Calculations on a TaNbW3(1 1 0) slab (#107) (6.8 Å thick film) with MACE-MPA-0 (machine-learned potential) yield a surface energy γ of 2.91 J m⁻².

With r2SCAN meta-GGA, we obtain for an AlB2-type lutetium diboride(11-20) slab (9.6 Å thick film) a surface energy γ of 2.63 J m⁻².